Q: What does r²SCAN give for RhTaHf3 [I4mm]?
A: The incompressibility is 147 GPa.

Q: What does r²SCAN give for Mn2Co3 [R-3m]?
A: The incompressibility is 149 GPa.

Task: estimate the r²SCAN result for Ni2Zr5Th [Amm2].
Answer: incompressibility 98 GPa

Q: What does r2SCAN+U give for Cu2Ni3O5 [C2/m]?
A: The incompressibility is 184 GPa.